Calculated properties

formula, functional, remark, diffuson thermal conductivity (Allen-Feldman) at room temperature [W/(m K)], thermal diffusivity D at room temperature [mm²/s]
amorphous Ti-doped Ta₂O₅ (18 cation % Ti), r2SCAN+rVV10, a learned potential made the glass; this method failed its lab check; its conductivities tend to be low, 0.694, 0.313
amorphous ITZO (Zn:Sn:In = 64:31:5), r2SCAN+rVV10, a learned potential made the glass; this method failed its lab check; its conductivities tend to be low, 0.795, 0.300
amorphous Si61Al15Mg13Ca11 oxynitride with 45% N, r2SCAN+rVV10, a learned potential made the glass; this method failed its lab check; its conductivities tend to be low, 1.08, 0.513
amorphous (Ti₀.₃₉Hf₀.₃₇Zr₀.₂₄)O₂, r2SCAN+rVV10, a learned potential made the glass; this method failed its lab check; its conductivities tend to be low, 0.911, 0.357
"amorphous Si₀.₈₇₃N₀.₁₂₇:H (37 at.% H, ρ = 1.890 g/cm³)", r2SCAN+rVV10, a learned potential made the glass; this method failed its lab check; its conductivities tend to be low, 0.474, 0.281
"amorphous boron-carbon-nitrogen (18 at.% B, 65 at.% C and 17 at.% N, ρ = 2.546 g/cm³)", r2SCAN+rVV10, a learned potential made the glass; this method failed its lab check; its conductivities tend to be low, 1.89, 0.952
amorphous SiC₁.₆₆₇N₀.₃₆₄ (ρ = 2.682 g/cm³), r2SCAN+rVV10, a learned potential made the glass; this method failed its lab check; its conductivities tend to be low, 1.22, 0.607
amorphous (Al₀.₆₅La₀.₃₅)₂O₃, r2SCAN+rVV10, a learned potential made the glass; this method failed its lab check; its conductivities tend to be low, 0.916, 0.404
"amorphous germanium-tellurium-selenium (5 at.% Ge, 88 at.% Te and 7 at.% Se)", r2SCAN+rVV10, a learned potential made the glass; this method failed its lab check; its conductivities tend to be low, 0.146, 0.129
amorphous Si-Ba-B-O (cation ratio Si:Ba:B = 74:15:11), r2SCAN+rVV10, a learned potential made the glass; this method failed its lab check; its conductivities tend to be low, 0.734, 0.436
amorphous Ge43Te57, r2SCAN+rVV10, a learned potential made the glass; this method failed its lab check; its conductivities tend to be low, 0.153, 0.120
amorphous Ge₃Te₅S₂, r2SCAN+rVV10, a learned potential made the glass; this method failed its lab check; its conductivities tend to be low, 0.127, 0.104
amorphous In44Ga28Zn28 oxide, r2SCAN+rVV10, a learned potential made the glass; this method failed its lab check; its conductivities tend to be low, 0.793, 0.308
amorphous Y-Zr-Hf-O (cation ratio Y:Zr:Hf = 49:30:21), r2SCAN+rVV10, a learned potential made the glass; this method failed its lab check; its conductivities tend to be low, 0.910, 0.375
"amorphous germanium-tellurium-selenium (36 at.% Ge, 35 at.% Te and 29 at.% Se)", r2SCAN+rVV10, a learned potential made the glass; this method failed its lab check; its conductivities tend to be low, 0.141, 0.112
amorphous Bi55Te45 oxide, r2SCAN+rVV10, a learned potential made the glass; this method failed its lab check; its conductivities tend to be low, 0.477, 0.237
amorphous (Zr₀.₆₄Ti₀.₃₆)O₂, r2SCAN+rVV10, a learned potential made the glass; this method failed its lab check; its conductivities tend to be low, 1.11, 0.429
amorphous Hf₂₀.₃Lu₁₅.₈Si₄.₅O₃₁.₅N₂₇.₉, r2SCAN+rVV10, a learned potential made the glass; this method failed its lab check; its conductivities tend to be low, 0.688, 0.296
"amorphous germanium-arsenic-antimony-selenium (25 at.% Ge, 14 at.% As, 17 at.% Sb and 44 at.% Se)", r2SCAN+rVV10, a learned potential made the glass; this method failed its lab check; its conductivities tend to be low, 0.170, 0.122
amorphous Al43Si21Hf18Ta18 oxide, r2SCAN+rVV10, a learned potential made the glass; this method failed its lab check; its conductivities tend to be low, 0.805, 0.360
amorphous silicon-selenium (42 at.% Si and 58 at.% Se), r2SCAN+rVV10, a learned potential made the glass; this method failed its lab check; its conductivities tend to be low, 0.172, 0.145
amorphous Si36La14Te50 oxide, r2SCAN+rVV10, a learned potential made the glass; this method failed its lab check; its conductivities tend to be low, 0.523, 0.267
amorphous Ba10Te90 oxide, r2SCAN+rVV10, a learned potential made the glass; this method failed its lab check; its conductivities tend to be low, 0.482, 0.241
amorphous Si₃₃.₄Zr₄.₁O₃₇.₅N₂₅, r2SCAN+rVV10, a learned potential made the glass; this method failed its lab check; its conductivities tend to be low, 0.979, 0.505